NbMnRuIr in F-43m, (110) surface, 4.4 Å film by SevenNet-l3i5 (machine-learned potential) -> surface energy 2.19 J/m2
V in Im-3m, (0001) surface, 10.6 Å film by PET-OMat-S (machine-learned potential) -> surface energy 2.69 J/m2 [expt.: V (bcc, Im-3m): mean surface energy 2.5 J/m²]
Y4SiAs2Se in I-4m2, (100) surface, 11.5 Å film by r²SCAN+D3(BJ) (remark: doubtful: it includes the strain energy of another functional's geometry) -> surface energy 0.91 J/m2
ZnNiPdSr in R3m, (11-20)-oriented surface, 8.5 Å thick by GGA-PBEsol -> surface energy 1.15 J/m2
Ag2Pt3 in P-3m1, (0001)-oriented surface, 11.8 Å thick by SOGGA (remark: doubtful: it includes the strain energy of another functional's geometry) -> surface energy 1.46 J/m2
KRh2As2 in I4/mmm, (100) surface, 7.9 Å film by PET-OMat-S (machine-learned potential) -> surface energy 0.80 J/m2
CrB-type YGe, (110)-oriented surface, 7.9 Å thick by mBEEF (remark: doubtful: it includes the strain energy of another functional's geometry) -> surface energy 1.54 J/m2
CdZn2S2Se in P63mc, (10-10) surface, 10.3 Å film by SevenNet-l3i5 (machine-learned potential) -> surface energy 0.28 J/m2
KLuO2 in R-3m, (11-20) surface, 8.4 Å film by GGA-PBEsol -> surface energy 1.25 J/m2
SnCu2Ca2 in C2/c, (010)-oriented surface, 8.4 Å thick by GGA-PBEsol -> surface energy 0.89 J/m2
Ge3C2 in Imm2, (110)-oriented surface, 11.4 Å thick by DFT-LDA (remark: doubtful: it includes the strain energy of another functional's geometry) -> surface energy 2.01 J/m2
Bi2UO6 in P-3m1, (11-20)-oriented surface, 5.8 Å thick by PBEsol+U -> surface energy 0.49 J/m2
MnAu3 in P63/mmc, (0001) surface, 11.7 Å film by GGA-PBEsol (remark: not the ground state) -> surface energy 1.12 J/m2
Al2Mo3Ti3 in R32, (10-10)-oriented surface, 6.1 Å thick by r2SCAN meta-GGA -> surface energy 2.37 J/m2
Y3AuZn2 in P4/mmm, (110) surface, 10.0 Å film by r2SCAN meta-GGA -> surface energy 1.13 J/m2
VBaF6 in R-3m, (11-20)-oriented surface, 3.7 Å thick by r²SCAN+rVV10 (remark: doubtful: it includes the strain energy of another functional's geometry) -> surface energy 0.41 J/m2
CoCaLiH6 in F-43m, (110)-oriented surface, 9.4 Å thick by r2SCAN meta-GGA -> surface energy 0.63 J/m2
BiLaCa2O6 in R-3, (11-20)-oriented surface, 6.0 Å thick by r²SCAN+D3(BJ)-ATM -> surface energy 1.13 J/m2
Cs2SrMnBr6 in P-3m1, (10-10) surface, 6.7 Å film by HISS (remark: doubtful: it includes the strain energy of another functional's geometry) -> surface energy 0.07 J/m2
Zr6SiSb2 in P-62m, (10-10)-oriented surface, 19.5 Å thick by HSE06 hybrid DFT (remark: doubtful: it includes the strain energy of another functional's geometry) -> surface energy 1.60 J/m2
Ag2CuSbSe4 in I-42m, (100) surface, 14.3 Å film by BEEF-vdW (remark: doubtful: it includes the strain energy of another functional's geometry) -> surface energy 0.40 J/m2
Al4Co5Cr in P4/mmm, (110)-oriented surface, 8.0 Å thick by GGA-PBEsol -> surface energy 2.43 J/m2
Co2Ti3 in P4/mmm, (110)-oriented surface, 6.2 Å thick by PET-OMat-S (machine-learned potential) -> surface energy 1.68 J/m2
TiZrGe2O8 in Cmm2, (100)-oriented surface, 9.6 Å thick by r2SCAN meta-GGA -> surface energy 1.13 J/m2
YLa2O3 in P-3m1, (10-10)-oriented surface, 12.1 Å thick by r2SCAN meta-GGA -> surface energy 1.13 J/m2
InLiK2As2 in Cmce, (110)-oriented surface, 9.9 Å thick by PBEsol+D3(BJ) (remark: doubtful: it includes the strain energy of another functional's geometry) -> surface energy 0.76 J/m2
Al3Rh2Fe in P4/mmm, (101)-oriented surface, 8.3 Å thick by SevenNet-0 (machine-learned potential) -> surface energy 2.45 J/m2
Mo3WTa2N4 in P4mm, (110)-oriented surface, 8.5 Å thick by r²SCAN+SOC (remark: doubtful: it includes the strain energy of another functional's geometry) -> surface energy 2.23 J/m2
Ga2Mg5Ba in Immm, (010)-oriented surface, 12.2 Å thick by HSE06 hybrid DFT (remark: doubtful: it includes the strain energy of another functional's geometry) -> surface energy 0.70 J/m2
NiV in P4/mmm, (110)-oriented surface, 10.6 Å thick by r2SCAN meta-GGA -> surface energy 2.92 J/m2
Ni2Ir8V in C2/m, (100)-oriented surface, 19.5 Å thick by GGA-PBEsol -> surface energy 2.92 J/m2
CuIr2Sc3 in Cmmm, (100)-oriented surface, 9.1 Å thick by HSE06 hybrid DFT (remark: doubtful: it includes the strain energy of another functional's geometry) -> surface energy 1.59 J/m2